Relaxed structures from a DFT study of W on Si's site at the 90° Shockley partial in Si (Fd-3m)

They can include metastable forms and reference structures, such as a clean host or a free molecule. Learned potentials proposed many of the starting structures, and made any amorphous part.

The defect in the dipole's cell (Si575W, net moment 2 μB), relaxed in r2SCAN:
576
Lattice="18.8602 -18.9094 0.0129 21.0645 18.9094 -0.0214 0 0 15.3992" pbc="T T T"
Si 19.634 -16.149 0.035
Si 21.823 -15.347 0.029
Si 15.059 -12.997 0.028
Si 21.735 -12.99 0.018
Si 17.284 -12.205 0.026
Si 23.921 -12.16 0.011
Si 10.548 -9.862 0.026
Si 17.259 -9.838 0.017
Si 23.9 -9.818 0.003
Si 19.486 -9.053 0.011
Si 12.784 -9.049 0.005
Si 19.523 -6.691 0.006
Si 8.257 -5.882 0.017
Si 15.072 -5.894 0.006
Si 34.795 -3.633 0.037
Si 8.183 -3.509 0.006
Si 15.172 -3.528 0.002
Si 3.674 -2.757 0.033
Si 17.447 -2.755 -0.002
Si 30.586 -2.717 0.015
Si 17.747 -0.406 0.005
Si 20.264 2.746 -0.003
Si 33.981 2.713 0.035
Si 7.337 2.79 0.006
Si 13.744 2.893 0.013
Si 22.514 3.542 -0.005
Si 36.205 3.545 0.021
Si 15.954 3.603 0
Si 29.357 5.838 0.027
Si 16.014 5.939 0.003
Si 22.618 5.9 -0.002
Si 31.606 6.646 0.02
Si 18.225 6.707 -0.002
Si 24.862 6.677 0.002
Si 24.891 9.045 0.004
Si 18.246 9.053 0.005
Si 13.844 9.824 0.017
Si 20.453 9.847 0.001
Si 27.126 9.829 0.017
Si 13.812 12.156 0.042
Si 20.418 12.203 0.007
Si 27.101 12.205 0.008
Si 16.005 12.939 0.013
Si 22.627 12.993 0.005
Si 22.531 15.351 0.01
Si 18.092 16.11 0.023
Si 36.601 -0.453 0.058
Si 3.34 -0.399 0.098
Si 1.072 0.397 0.056
Si 7.626 0.428 0.081
Si 34.341 0.36 0.052
Si 29.329 3.447 0.05
Si 13.349 0.611 0.26
W 31.815 -0.595 0.377
Si 11.135 0.616 1.256
Si 11.72 -3.423 1.809
Si 27.781 -0.452 1.824
Si 23.343 0.386 1.84
Si 10.576 2.867 1.759
Si 18.42 -12.986 1.948
Si 25.024 -12.955 1.922
Si 20.628 -12.196 1.941
Si 13.895 -9.855 1.938
Si 20.599 -9.839 1.932
Si 27.191 -9.811 1.897
Si 16.135 -9.057 1.943
Si 29.409 -9.081 1.912
Si 22.808 -9.04 1.928
Si 29.408 -6.757 1.91
Si 16.171 -6.682 1.941
Si 22.843 -6.689 1.921
Si 9.434 -6.634 1.937
Si 18.419 -5.904 1.933
Si 25.06 -5.908 1.908
Si 11.687 -5.822 1.874
Si 25.165 -3.557 1.902
Si 18.527 -3.541 1.932
Si 20.78 -2.751 1.916
Si 27.386 -2.788 1.913
Si 14.059 -2.701 1.906
Si 21.065 -0.4 1.898
Si 37.689 0.406 1.95
Si 23.629 2.737 1.904
Si 4.071 2.763 1.944
Si 16.968 2.754 1.929
Si 19.195 3.544 1.924
Si 25.923 3.484 1.899
Si 6.224 3.611 1.909
Si 12.71 3.729 1.917
Si 32.73 5.804 1.942
Si 19.297 5.899 1.923
Si 25.99 5.863 1.913
Si 12.733 6.036 1.924
Si 14.947 6.738 1.928
Si 21.521 6.696 1.922
Si 8.343 6.774 1.857
Si 28.265 9.032 1.942
Si 14.95 9.066 1.937
Si 21.554 9.055 1.927
Si 17.151 9.842 1.931
Si 23.779 9.846 1.927
Si 17.114 12.183 1.938
Si 23.753 12.211 1.932
Si 19.305 12.984 1.935
Si 25.976 13.01 1.933
Si 19.211 15.335 1.946
Si 21.393 16.144 1.934
Si 21.065 18.502 1.944
Si 16.313 -16.14 1.961
Si 18.517 -15.343 1.96
Si 13.9 -12.245 1.954
Si 9.429 -9.038 1.951
Si 31.584 -5.936 1.974
Si 31.529 -3.577 2.004
Si 4.829 -3.533 1.96
Si 33.733 -2.834 1.973
Si 7.054 -2.705 1.964
Si 14.531 -0.373 2.006
Si 4.471 0.416 2.016
Si 16.75 0.4 1.952
Si 30.435 2.561 1.975
Si 32.734 3.39 1.957
Si 28.249 6.633 1.961
Si 6.785 -0.339 2.116
Si 30.101 0.161 2.129
Si 33.45 -0.493 2.156
Si 11.231 -0.341 3.465
Si 26.6 0.348 3.695
Si 9.465 3.684 3.694
Si 23.892 -9.85 3.85
Si 26.091 -9.068 3.829
Si 26.099 -6.74 3.834
Si 12.793 -6.629 3.829
Si 28.313 -6.036 3.835
Si 21.756 -5.899 3.844
Si 28.341 -3.731 3.833
Si 21.867 -3.544 3.834
Si 24.097 -2.756 3.82
Si 10.658 -2.647 3.757
Si 24.358 -0.405 3.78
Si 20.276 2.746 3.842
Si 27.01 2.68 3.845
Si 13.684 2.782 3.823
Si 22.528 3.538 3.828
Si 15.901 3.552 3.849
Si 22.629 5.902 3.839
Si 9.449 6.01 3.759
Si 18.207 6.685 3.847
Si 24.876 6.681 3.834
Si 11.641 6.777 3.843
Si 11.637 9.098 3.845
Si 24.909 9.059 3.844
Si 19.64 -16.143 3.887
Si 21.827 -15.341 3.881
Si 15.08 -12.984 3.875
Si 21.732 -12.99 3.867
Si 17.301 -12.197 3.873
Si 23.925 -12.193 3.857
Si 10.547 -9.87 3.87
Si 17.271 -9.835 3.864
Si 19.495 -9.051 3.858
Si 12.776 -9.029 3.854
Si 19.53 -6.693 3.851
Si 15.056 -5.868 3.864
Si 8.32 -5.801 3.87
Si 34.815 -3.611 3.901
Si 15.131 -3.492 3.866
Si 8.307 -3.385 3.862
Si 3.651 -2.763 3.877
Si 17.427 -2.743 3.858
Si 3.323 -0.403 3.886
Si 17.73 -0.394 3.91
Si 36.71 -0.406 3.906
Si 1.086 0.406 3.874
Si 13.431 0.425 3.898
Si 20.004 0.394 3.853
Si 34.015 2.765 3.879
Si 7.291 2.894 3.861
Si 29.353 3.37 3.924
Si 36.235 3.566 3.865
Si 29.368 5.788 3.894
Si 15.991 5.904 3.85
Si 31.608 6.635 3.865
Si 18.236 9.035 3.85
Si 13.848 9.842 3.855
Si 20.444 9.835 3.853
Si 27.148 9.863 3.855
Si 13.827 12.175 3.869
Si 20.412 12.191 3.858
Si 27.144 12.255 3.853
Si 16.02 12.957 3.87
Si 22.617 12.986 3.855
Si 22.516 15.344 3.859
Si 18.112 16.139 3.875
Si 30.471 -2.862 3.995
Si 34.495 0.443 3.966
Si 7.694 0.604 4.133
Si 29.958 -0.599 4.454
Si 9.9 0.607 5.128
Si 27.745 -0.604 5.479
Si 10.442 2.851 5.627
Si 11.709 -3.432 5.742
Si 27.317 -2.882 5.736
Si 23.33 0.398 5.724
Si 25.886 3.518 5.747
Si 12.656 3.583 5.749
Si 8.355 6.748 5.71
Si 16.311 -16.141 5.823
Si 18.516 -15.346 5.816
Si 18.418 -12.988 5.803
Si 25.02 -12.944 5.796
Si 13.942 -12.199 5.799
Si 20.626 -12.201 5.795
Si 13.917 -9.824 5.779
Si 20.592 -9.846 5.786
Si 27.194 -9.828 5.75
Si 22.8 -9.055 5.775
Si 29.4 -9.064 5.782
Si 9.428 -9.046 5.794
Si 16.153 -9.043 5.786
Si 16.184 -6.676 5.778
Si 22.825 -6.708 5.771
Si 29.4 -6.741 5.783
Si 9.432 -6.644 5.791
Si 31.605 -5.998 5.824
Si 18.43 -5.902 5.775
Si 25.036 -5.936 5.759
Si 11.68 -5.83 5.767
Si 25.106 -3.599 5.755
Si 4.814 -3.547 5.792
Si 18.541 -3.544 5.769
Si 33.713 -2.798 5.808
Si 7.023 -2.705 5.779
Si 14.02 -2.695 5.815
Si 20.793 -2.75 5.761
Si 21.084 -0.401 5.763
Si 33.452 -0.432 5.834
Si 4.301 0.408 5.844
Si 16.595 0.405 5.835
Si 37.772 0.417 5.819
Si 16.956 2.747 5.774
Si 23.61 2.749 5.757
Si 4.072 2.773 5.795
Si 19.191 3.535 5.764
Si 32.856 3.524 5.821
Si 6.23 3.63 5.805
Si 12.701 5.929 5.753
Si 19.296 5.893 5.768
Si 25.976 5.886 5.763
Si 32.783 5.894 5.793
Si 14.911 6.702 5.77
Si 21.523 6.686 5.765
Si 28.234 6.651 5.786
Si 14.93 9.045 5.777
Si 21.554 9.047 5.773
Si 28.259 9.042 5.779
Si 17.143 9.814 5.775
Si 23.779 9.834 5.77
Si 17.12 12.156 5.78
Si 23.748 12.2 5.775
Si 19.307 12.982 5.785
Si 25.967 12.999 5.775
Si 19.219 15.337 5.795
Si 21.406 16.145 5.792
Si 21.146 18.513 5.808
Si 31.582 -3.677 5.867
Si 6.515 -0.372 5.894
Si 14.27 -0.335 5.942
Si 30.641 2.67 5.866
Si 31.249 0.362 6.142
Si 9.806 -0.373 7.315
Si 26.769 0.333 7.478
Si 10.406 -2.68 7.6
Si 24.453 -0.408 7.605
Si 27.022 2.692 7.641
Si 9.461 3.674 7.587
Si 9.439 5.996 7.637
Si 19.639 -16.147 7.745
Si 21.827 -15.346 7.735
Si 15.07 -12.991 7.731
Si 21.737 -12.989 7.721
Si 17.292 -12.199 7.728
Si 23.922 -12.161 7.713
Si 10.547 -9.858 7.724
Si 17.263 -9.833 7.718
Si 23.899 -9.819 7.704
Si 12.784 -9.048 7.705
Si 19.489 -9.05 7.711
Si 26.106 -9.039 7.676
Si 12.815 -6.663 7.679
Si 19.522 -6.689 7.706
Si 26.128 -6.699 7.684
Si 8.256 -5.881 7.715
Si 15.072 -5.893 7.705
Si 21.751 -5.9 7.697
Si 28.34 -5.933 7.703
Si 28.384 -3.588 7.701
Si 34.811 -3.639 7.705
Si 8.182 -3.508 7.706
Si 15.172 -3.528 7.701
Si 21.859 -3.541 7.692
Si 3.677 -2.757 7.737
Si 17.448 -2.755 7.695
Si 24.095 -2.751 7.676
Si 17.75 -0.406 7.7
Si 36.722 -0.412 7.733
Si 19.993 0.396 7.673
Si 34.513 0.373 7.731
Si 20.264 2.746 7.691
Si 34.014 2.711 7.749
Si 7.334 2.79 7.706
Si 13.743 2.892 7.709
Si 29.329 3.439 7.712
Si 22.513 3.54 7.683
Si 15.953 3.603 7.694
Si 36.223 3.554 7.734
Si 29.358 5.835 7.707
Si 16.014 5.939 7.693
Si 22.618 5.899 7.692
Si 11.644 6.737 7.674
Si 18.227 6.703 7.694
Si 24.862 6.676 7.69
Si 31.605 6.651 7.711
Si 18.249 9.048 7.7
Si 24.891 9.044 7.698
Si 11.642 9.058 7.677
Si 13.849 9.818 7.711
Si 20.455 9.844 7.7
Si 27.125 9.831 7.704
Si 13.828 12.149 7.736
Si 20.422 12.2 7.709
Si 27.1 12.207 7.702
Si 16.021 12.934 7.698
Si 22.63 12.992 7.706
Si 22.535 15.351 7.715
Si 18.105 16.132 7.716
Si 30.598 -2.864 7.827
Si 3.35 -0.398 7.819
Si 1.09 0.401 7.796
Si 7.619 0.427 7.783
Si 13.35 0.61 7.958
Si 31.134 -0.62 8.323
Si 11.135 0.614 8.954
Si 11.721 -3.421 9.508
Si 33.292 -0.62 9.452
Si 27.58 -0.423 9.523
Si 23.325 0.39 9.537
Si 10.577 2.865 9.458
Si 25.021 -12.961 9.624
Si 20.624 -12.2 9.644
Si 13.891 -9.86 9.638
Si 20.595 -9.843 9.633
Si 27.184 -9.824 9.597
Si 16.131 -9.061 9.644
Si 29.402 -9.103 9.613
Si 9.428 -9.034 9.648
Si 22.804 -9.043 9.629
Si 29.397 -6.785 9.612
Si 16.168 -6.684 9.641
Si 22.834 -6.692 9.621
Si 9.434 -6.631 9.636
Si 18.416 -5.906 9.633
Si 25.05 -5.91 9.609
Si 11.687 -5.82 9.573
Si 25.142 -3.557 9.605
Si 18.522 -3.542 9.631
Si 33.743 -2.909 9.645
Si 20.774 -2.751 9.614
Si 27.358 -2.785 9.627
Si 14.061 -2.699 9.605
Si 21.053 -0.4 9.597
Si 16.756 0.402 9.65
Si 23.616 2.741 9.599
Si 4.071 2.76 9.649
Si 16.969 2.757 9.626
Si 19.197 3.544 9.622
Si 25.904 3.496 9.586
Si 6.223 3.606 9.612
Si 12.712 3.726 9.615
Si 32.714 5.804 9.634
Si 19.298 5.899 9.623
Si 25.982 5.873 9.606
Si 12.734 6.032 9.621
Si 14.951 6.728 9.622
Si 21.523 6.693 9.62
Si 28.238 6.651 9.636
Si 8.339 6.764 9.558
Si 28.26 9.044 9.629
Si 14.956 9.052 9.628
Si 21.554 9.053 9.627
Si 17.155 9.833 9.624
Si 23.779 9.842 9.625
Si 17.121 12.173 9.628
Si 23.753 12.208 9.633
Si 19.307 12.985 9.634
Si 25.976 13.006 9.633
Si 19.207 15.337 9.64
Si 21.391 16.142 9.639
Si 16.31 -16.152 9.676
Si 18.513 -15.349 9.668
Si 18.416 -12.991 9.652
Si 13.89 -12.254 9.652
Si 31.592 -6.032 9.696
Si 4.83 -3.536 9.663
Si 7.054 -2.706 9.667
Si 14.535 -0.372 9.704
Si 4.471 0.413 9.735
Si 37.661 0.393 9.704
Si 30.365 2.662 9.7
Si 32.718 3.386 9.651
Si 21.049 18.498 9.68
Si 31.575 -3.711 9.753
Si 6.786 -0.341 9.824
Si 29.767 0.358 9.914
Si 11.235 -0.341 11.164
Si 26.514 0.379 11.433
Si 9.466 3.679 11.394
Si 23.887 -9.853 11.55
Si 26.087 -9.072 11.529
Si 26.092 -6.744 11.533
Si 12.793 -6.628 11.528
Si 28.307 -6.044 11.531
Si 21.746 -5.906 11.545
Si 28.336 -3.735 11.532
Si 21.851 -3.55 11.536
Si 24.076 -2.757 11.524
Si 10.659 -2.647 11.457
Si 24.298 -0.402 11.5
Si 34.118 0.307 11.528
Si 20.276 2.747 11.544
Si 26.964 2.711 11.547
Si 13.686 2.782 11.522
Si 22.527 3.538 11.532
Si 15.904 3.552 11.549
Si 22.629 5.902 11.541
Si 9.447 6.003 11.459
Si 18.208 6.686 11.548
Si 24.875 6.682 11.536
Si 11.64 6.765 11.543
Si 11.636 9.082 11.544
Si 24.909 9.058 11.545
Si 19.636 -16.15 11.592
Si 21.824 -15.346 11.583
Si 15.048 -13.022 11.574
Si 21.728 -12.995 11.568
Si 17.275 -12.222 11.573
Si 23.921 -12.197 11.558
Si 10.545 -9.865 11.569
Si 17.257 -9.854 11.564
Si 19.483 -9.064 11.558
Si 12.773 -9.028 11.553
Si 19.521 -6.702 11.552
Si 15.056 -5.868 11.564
Si 8.321 -5.802 11.571
Si 34.821 -3.649 11.58
Si 15.131 -3.491 11.567
Si 8.309 -3.387 11.562
Si 3.648 -2.768 11.58
Si 17.426 -2.742 11.559
Si 3.309 -0.409 11.601
Si 17.731 -0.392 11.613
Si 36.479 -0.435 11.575
Si 1.064 0.397 11.6
Si 13.435 0.425 11.597
Si 20.006 0.395 11.56
Si 33.946 2.689 11.567
Si 7.293 2.89 11.562
Si 29.277 3.475 11.617
Si 36.181 3.515 11.564
Si 15.993 5.903 11.551
Si 29.336 5.858 11.588
Si 31.598 6.641 11.562
Si 18.235 9.037 11.553
Si 13.858 9.793 11.559
Si 20.443 9.835 11.553
Si 27.148 9.861 11.555
Si 13.843 12.108 11.58
Si 20.409 12.191 11.559
Si 27.144 12.253 11.553
Si 16.02 12.925 11.56
Si 22.615 12.983 11.558
Si 22.511 15.341 11.562
Si 18.096 16.138 11.565
Si 30.482 -2.895 11.684
Si 7.702 0.601 11.834
Si 29.898 -0.631 12.062
Si 9.908 0.606 12.828
Si 27.706 -0.615 13.166
Si 10.445 2.851 13.328
Si 27.188 -9.837 13.449
Si 11.711 -3.432 13.442
Si 27.303 -2.897 13.432
Si 12.658 3.582 13.45
Si 8.352 6.741 13.408
Si 16.278 -16.164 13.514
Si 18.491 -15.364 13.511
Si 18.403 -13.004 13.5
Si 25.018 -12.948 13.495
Si 13.924 -12.213 13.496
Si 20.614 -12.212 13.494
Si 20.584 -9.855 13.486
Si 13.908 -9.834 13.477
Si 16.145 -9.051 13.485
Si 22.793 -9.061 13.474
Si 29.393 -9.081 13.478
Si 9.428 -9.046 13.497
Si 29.388 -6.763 13.477
Si 16.18 -6.682 13.478
Si 22.819 -6.714 13.471
Si 9.433 -6.644 13.492
Si 31.596 -6.05 13.503
Si 18.426 -5.906 13.476
Si 25.03 -5.942 13.458
Si 11.681 -5.829 13.467
Si 4.814 -3.552 13.493
Si 25.092 -3.606 13.451
Si 18.537 -3.547 13.471
Si 33.709 -2.889 13.497
Si 20.789 -2.751 13.467
Si 7.024 -2.709 13.479
Si 14.02 -2.694 13.516
Si 21.079 -0.402 13.479
Si 4.312 0.406 13.54
Si 16.595 0.406 13.538
Si 23.323 0.4 13.459
Si 37.605 0.377 13.496
Si 16.956 2.749 13.477
Si 4.074 2.77 13.494
Si 23.603 2.751 13.468
Si 30.539 2.764 13.525
Si 19.192 3.537 13.467
Si 25.875 3.526 13.47
Si 32.811 3.498 13.503
Si 6.231 3.627 13.505
Si 12.702 5.927 13.455
Si 19.296 5.896 13.471
Si 25.972 5.893 13.473
Si 32.762 5.877 13.49
Si 14.915 6.693 13.477
Si 21.523 6.686 13.468
Si 28.226 6.668 13.507
Si 14.933 9.032 13.492
Si 21.554 9.047 13.474
Si 28.256 9.052 13.488
Si 17.139 9.817 13.48
Si 23.779 9.832 13.473
Si 17.11 12.16 13.489
Si 23.748 12.197 13.476
Si 19.297 12.982 13.484
Si 25.969 12.993 13.477
Si 19.205 15.339 13.488
Si 21.39 16.144 13.49
Si 21.044 18.502 13.5
Si 31.566 -3.743 13.56
Si 33.257 -0.571 13.575
Si 6.522 -0.375 13.593
Si 14.27 -0.333 13.643
Si 30.867 0.447 13.843
Si 9.81 -0.374 15.014
Si 26.833 0.316 15.219
Si 10.407 -2.681 15.3
Si 24.492 -0.412 15.321
Si 9.462 3.675 15.287
Si 9.439 5.997 15.337
Si 26.108 -9.035 15.373
Si 12.815 -6.664 15.378
Si 26.136 -6.694 15.38
Si 21.752 -5.901 15.398
Si 28.349 -5.925 15.392
Si 28.413 -3.579 15.38
Si 21.864 -3.541 15.394
Si 24.102 -2.752 15.38
Si 19.988 0.396 15.383
Si 27.033 2.685 15.351
Si 11.643 6.738 15.375
Si 11.64 9.06 15.379
